Simulation summary

Within DFT-r2SCAN, BeHg₄S₄Se (R3m) (remark: doubtful: differences from other cells or methods may come from unequal k-meshes, smearings or other settings; without LO-TO splitting) is found to have a highest optical phonon frequency at Γ of 602 cm^-1. Within DFT (LDA), LaAl (Pm-3m) (remark: without LO-TO splitting) is found to have a highest optical phonon frequency at Γ of 201 cm^-1. Within MACE-MPA-0 (machine-learned potential), Cr₄Ga (I4/m) (remark: without LO-TO splitting) is found to have a highest optical phonon frequency at Γ of 253 cm^-1. MgHg3ZnTe5 (R3m) was studied in DFT-PBEsol (remark: without LO-TO splitting), where its highest optical phonon frequency at Γ equals 263 cm^-1.